Simulation summary

NiPdSi2 (P21)
functional: PET-OMat-S (machine-learned potential)
arithmetic mean of the Voigt and Reuss shear moduli: 22.71 GPa
polycrystalline Young's modulus (Hill): 65.00 GPa

inverse perovskite Sc3InC
functional: PBEsol
arithmetic mean of the Voigt and Reuss shear moduli: 87.77 GPa
polycrystalline Young's modulus (Hill): 206.2 GPa
elastic modulus C11: 230.7 GPa
elastic modulus C12: 42.94 GPa
elastic modulus C44: 83.91 GPa
Hill-averaged Poisson ratio: 0.174

wurtzite AlAs (P63mc)
functional: PBEsol
arithmetic mean of the Voigt and Reuss shear moduli: 37.84 GPa
polycrystalline Young's modulus (Hill): 96.67 GPa
elastic modulus C11: 128.2 GPa
elastic modulus C12: 50.61 GPa
elastic modulus C13: 36.72 GPa
experiment: AlAs (F-43m): shear modulus 42.4 GPa, Young's modulus 116 GPa

tetragonal ordered SnCd0.5Zn0.5O2 (P4/mmm)
functional: SevenNet-l3i5 (machine-learned potential)
arithmetic mean of the Voigt and Reuss shear moduli: 28.93 GPa
polycrystalline Young's modulus (Hill): 80.79 GPa
elastic modulus C11: 170.8 GPa
elastic modulus C12: 105.1 GPa
elastic modulus C13: 105.8 GPa
elastic modulus C33: 193.7 GPa

monoclinic Sc4Al3N7 (Cm)
functional: PET-OMat-S (machine-learned potential)
arithmetic mean of the Voigt and Reuss shear moduli: 147.8 GPa
polycrystalline Young's modulus (Hill): 357.8 GPa

Ag5CuSn2 (Pmm2)
functional: SevenNet-l3i5 (machine-learned potential)
arithmetic mean of the Voigt and Reuss shear moduli: 11.91 GPa
polycrystalline Young's modulus (Hill): 34.09 GPa
Hill-averaged Poisson ratio: 0.432
longitudinal sound velocity vl (polycrystalline): 3.262 km/s
transverse wave speed cT in a polycrystalline solid: 1.131 km/s
elastic Debye temperature θD: 144.1 K

trigonal Ga3P2As (P3m1), on the lattice of In3P2As
functional: GFN1-xTB (tight binding)
arithmetic mean of the Voigt and Reuss shear moduli: 25.70 GPa
polycrystalline Young's modulus (Hill): 59.06 GPa
elastic modulus C11: 63.53 GPa
elastic modulus C12: 12.32 GPa
elastic modulus C13: 8.37 GPa
elastic modulus C33: 67.19 GPa

orthorhombic TiRu2IrO8 (Pmmm)
functional: SevenNet-0 (machine-learned potential)
arithmetic mean of the Voigt and Reuss shear moduli: 63.16 GPa
polycrystalline Young's modulus (Hill): 173.8 GPa

2H-Si
functional: PET-MAD-S 1.6 (machine-learned potential)
arithmetic mean of the Voigt and Reuss shear moduli: 55.51 GPa
polycrystalline Young's modulus (Hill): 137.4 GPa
elastic modulus C11: 166.6 GPa
elastic modulus C12: 53.78 GPa
elastic modulus C13: 36.82 GPa
elastic modulus C33: 197.4 GPa
experiment: Si (Fd-3m): shear modulus 68.1 GPa (treated as isotropic solid), Young's modulus 165 GPa

zincblende Si0.5Ge0.5
functional: SevenNet-l3i5 (machine-learned potential)
arithmetic mean of the Voigt and Reuss shear moduli: 39.86 GPa
polycrystalline Young's modulus (Hill): 102.4 GPa
relative energy E_rel (reference: Cm structure): 17.72 meV per atom

rhombohedral Na2BiSbO6 (R3)
functional: MACE-MPA-0 (machine-learned potential)
arithmetic mean of the Voigt and Reuss shear moduli: 55.64 GPa
polycrystalline Young's modulus (Hill): 142.8 GPa
elastic modulus C11: 193.8 GPa
elastic modulus C12: 70.71 GPa
elastic modulus C13: 76.83 GPa
elastic modulus C33: 154.4 GPa

trigonal ordered CuIn0.5Al0.5O2 (P-3m1)
functional: SevenNet-0 (machine-learned potential)
arithmetic mean of the Voigt and Reuss shear moduli: 37.47 GPa
polycrystalline Young's modulus (Hill): 103.1 GPa
elastic modulus C11: 164.8 GPa
elastic modulus C12: 84.63 GPa
elastic modulus C13: 107.3 GPa
elastic modulus C33: 451.1 GPa

TiPN3 (Amm2)
functional: r2SCAN
arithmetic mean of the Voigt and Reuss shear moduli: 63.25 GPa
polycrystalline Young's modulus (Hill): 170.9 GPa
Hill-averaged Poisson ratio: 0.351
longitudinal sound velocity vl (polycrystalline): 9.335 km/s
transverse wave speed cT in a polycrystalline solid: 4.477 km/s

ScAlAs2 (P4/mmm)
functional: PET-OMat-S (machine-learned potential)
arithmetic mean of the Voigt and Reuss shear moduli: 42.59 GPa
polycrystalline Young's modulus (Hill): 108.6 GPa
elastic modulus C11: 144.3 GPa
elastic modulus C12: 60.79 GPa
elastic modulus C13: 42.77 GPa
elastic modulus C33: 142.4 GPa

cubic GeTiO3 (Pm-3m)
functional: SevenNet-l3i5 (machine-learned potential)
arithmetic mean of the Voigt and Reuss shear moduli: 83.64 GPa
polycrystalline Young's modulus (Hill): 220.3 GPa
elastic modulus C11: 354.5 GPa
elastic modulus C12: 123.0 GPa
elastic modulus C44: 67.15 GPa
Hill-averaged Poisson ratio: 0.317

rhombohedral YZn (R-3m)
functional: PET-OMAD-S (machine-learned potential)
arithmetic mean of the Voigt and Reuss shear moduli: 14.80 GPa
polycrystalline Young's modulus (Hill): 40.45 GPa
ΔE relative to the CsCl-type structure: 276.5 meV per atom
Hill-averaged Poisson ratio: 0.366
longitudinal sound velocity vl (polycrystalline): 3.631 km/s
transverse wave speed cT in a polycrystalline solid: 1.667 km/s